Crystal	Symmetry	System	Functional	Remark	Result
TiO2-B	-	+3.6% uniaxial strain along [001], other dimensions held	Buckingham (force field)	-	strain-induced change in total energy 15.13 meV per atom; σ_uniaxial (tensile > 0) 10.67 GPa
VTe2	-	two-dimensional structure, +3% biaxial strain in its plane	SevenNet-l3i5 (machine-learned potential)	-	strain-induced change in total energy 8.355 meV per atom; mean in-plane stress (σxx + σyy)/2 (negative in compression) 1.023 N/m
orthorhombic ordered In0.5Ga0.5Se0.5Te0.5	Ima2, #46	+1% biaxial strain in the (001) plane	GGA-PBEsol	-	strain-induced change in total energy 0.985 meV per atom; average in-plane stress (tensile positive) 0.634 GPa
14H-SiC	P3m1	-1.6% uniaxial strain along [11-20]	Tersoff (force field)	-	strain-induced change in total energy 4.096 meV per atom; σ_uniaxial (tensile > 0) -8.141 GPa
rhombohedral GaAlO3	R3c, #161	+1% uniaxial strain along [1-100], other dimensions held	GGA-PBEsol	-	strain-induced change in total energy 1.195 meV per atom; σ_uniaxial (tensile > 0) 4.131 GPa
monoclinic ordered Hf0.5Ti0.5O2	Cm, #8	+3% biaxial strain in the (010) plane, other dimensions held	r²SCAN	-	strain-induced change in total energy 28.46 meV per atom; average in-plane stress (tensile positive) 10.80 GPa
monoclinic In2AlPSb2	Cm, #8	-0.8% biaxial strain in the (001) plane	GGA-PBE	-	strain-induced change in total energy 0.982 meV per atom; average in-plane stress (tensile positive) -0.644 GPa
cubic MnGa4	Im-3m, #229	-1.2% biaxial strain in the (001) plane	PET-OMat-S (machine-learned potential)	-	strain-induced change in total energy 2.694 meV per atom; average in-plane stress (tensile positive) -2.018 GPa
rhombohedral YAlO3	R32, #155	-3% uniaxial strain along [0001]	MACE-MPA-0+D3(BJ) (machine-learned potential)	-	strain-induced change in total energy 5.410 meV per atom; σ_uniaxial (tensile > 0) -4.832 GPa
rhombohedral ordered GaSe0.75S0.25	R3m, #160	-1.6% biaxial strain in the (0001) plane	BLYP+D3(BJ)	-	strain-induced change in total energy 4.144 meV per atom; average in-plane stress (tensile positive) -1.962 GPa
AgGaSeS	I212121	-3% biaxial strain in the (001) plane	PET-MAD-S 1.6 (machine-learned potential)	-	strain-induced change in total energy 7.552 meV per atom; average in-plane stress (tensile positive) -1.799 GPa
cubic CoFe	Pm-3m, #221	-1% uniaxial strain along [111]	EAM (force field)	-	strain-induced change in total energy 1.170 meV per atom; σ_uniaxial (tensile > 0) -3.354 GPa
tetragonal ordered Ge0.5Si2.5N4	I-4, #82	+2% biaxial strain in the (110) plane, other dimensions held	SevenNet-l3i5+D3(BJ) (machine-learned potential)	-	strain-induced change in total energy 14.13 meV per atom; average in-plane stress (tensile positive) 11.02 GPa
orthorhombic Ba3ZrTi2O9	Cmm2, #35	+1.6% biaxial strain in the (100) plane, other dimensions held	rigid-ion Morse (force field)	doubtful	strain-induced change in total energy 8.296 meV per atom; average in-plane stress (tensile positive) 5.945 GPa
trigonal ordered Si0.5Ge0.5	P-3m1, #164	+3% biaxial strain in the (0001) plane	Tersoff (force field)	-	strain-induced change in total energy 22.75 meV per atom; average in-plane stress (tensile positive) 5.447 GPa
monoclinic ordered Sn0.5Si0.5O2	Pc, #7	-2% biaxial strain in the (001) plane	TPSS	-	strain-induced change in total energy 3.512 meV per atom; average in-plane stress (tensile positive) -1.519 GPa
tetragonal ordered InP0.6As0.4	I-4m2, #119	+0.5% uniaxial strain along [100]	MACE-MPA-0 (machine-learned potential)	-	strain-induced change in total energy 0.153 meV per atom; σ_uniaxial (tensile > 0) 0.353 GPa
orthorhombic CsSrBr3	Pnma, #62	+1% biaxial strain in the (001) plane	SevenNet-0 (machine-learned potential)	-	strain-induced change in total energy 0.549 meV per atom; average in-plane stress (tensile positive) 0.210 GPa
tetragonal BaSr2Nb3O9	P4/mmm, #123	+2.4% biaxial strain in the (110) plane	GGA-PBEsol	doubtful	strain-induced change in total energy 13.68 meV per atom
Al3As2Sb	Imm2	-1% biaxial strain in the (001) plane	r2SCAN+D3(BJ)	-	strain-induced change in total energy 1.821 meV per atom; average in-plane stress (tensile positive) -1.148 GPa
Al2PAs	R3m	-1.2% biaxial strain in the (0001) plane	GGA-PBE	-	strain-induced change in total energy 3.443 meV per atom; average in-plane stress (tensile positive) -2.101 GPa
trigonal ordered Cd0.5Zn0.5S0.5Se0.5	P3m1, #156	-2.25% biaxial strain in the (0001) plane, other dimensions held	PBEsol+D3(BJ)+U	-	strain-induced change in total energy 11.12 meV per atom; average in-plane stress (tensile positive) -3.418 GPa
monoclinic ordered Ge0.5Sn2.5N4	Pm, #6	+3% biaxial strain in the (001) plane, other dimensions held	GGA-PBE	-	strain-induced change in total energy 18.56 meV per atom; average in-plane stress (tensile positive) 6.123 GPa
hexagonal AgInSn2	P-6m2, #187	-3% uniaxial strain along [11-20]	PET-OMat-S (machine-learned potential)	-	strain-induced change in total energy -0.833 meV per atom; σ_uniaxial (tensile > 0) 0.311 GPa
rhombohedral CaBi2SnO6	R-3, #148	+1.5% biaxial strain in the (0001) plane, other dimensions held	PBE+D3(BJ)	-	strain-induced change in total energy 4.930 meV per atom; average in-plane stress (tensile positive) 3.278 GPa
alpha-BeSO4	-	-1% uniaxial strain along [110]	MACE-MPA-0 (machine-learned potential)	-	strain-induced change in total energy 0.196 meV per atom; σ_uniaxial (tensile > 0) -0.501 GPa
trigonal Te	-	-1.6% biaxial strain in the (0001) plane	PET-OMat-S+D3(BJ) (machine-learned potential)	-	strain-induced change in total energy 0.400 meV per atom; average in-plane stress (tensile positive) -0.134 GPa
FeCo2Ni	P4/mmm	-1% uniaxial strain along [100]	MEAM (force field)	-	strain-induced change in total energy 0.620 meV per atom; σ_uniaxial (tensile > 0) -1.760 GPa
rhombohedral ordered Sn0.3Si0.7	R3m, #160	+0.75% biaxial strain in the (0001) plane	DFT-LDA	-	strain-induced change in total energy 1.322 meV per atom; average in-plane stress (tensile positive) 1.242 GPa
gamma-Nb4N3	I4/mmm, #139	+1% biaxial strain in the (001) plane	SevenNet-0 (machine-learned potential)	-	strain-induced change in total energy 3.120 meV per atom; average in-plane stress (tensile positive) 4.021 GPa
rhombohedral PdNi	R-3m, #166	+1.5% biaxial strain in the (0001) plane, other dimensions held	GGA-PBEsol	doubtful	strain-induced change in total energy 7.941 meV per atom
A15 V3As	-	+1% biaxial strain in the (110) plane	PET-OMat-S (machine-learned potential)	-	strain-induced change in total energy 2.420 meV per atom; average in-plane stress (tensile positive) 2.953 GPa